Simulation summary

Li2Ta2CN2 in P63mc (no spin) was studied in r²SCAN, where its density equals 10.10 g cm⁻³, its E_coh equals 6.14 eV/atom and its electronic DOS g(EF) equals 0.02 per eV per atom.

Within r2SCAN+U fit to orders, Ac2NiMnO6 in Fm-3m is found to have a magnon bandwidth W from a fit to the energies of magnetic configurations of 258 meV, a θCW (fit to energies of magnetic configurations) of 488 K and a spin stiffness D (fit to magnetic orderings) of 184 meV Å².

NaV2F7 in Imma was studied in r2SCAN+U+rVV10, where its calculated Eg (direct) equals 0.96 eV.

Within r²SCAN, Na2RuSbO6 in C2/m is found to have a density of 5.30 g cm⁻³, a formation energy ΔEcp relative to the most competing phases of 58 meV/atom and an E_coh of 4.35 eV/atom.